First-principles data

Formula	Space group	Theory	Remark	Formation energy [eV per atom]
Hf2RhAl3	R-3m, #166	DFT-PBEsol	-	-0.67
InAl3GaBP6	Cm, #8	r2SCAN-L	doubtful: it includes the strain energy of another functional's geometry	-0.42
Hf6HgBi2	P-62m, #189	DFT-PBEsol	-	-0.15
Co7Ni2Cu	P3m1, #156	AM05	doubtful: it includes the strain energy of another functional's geometry	0.03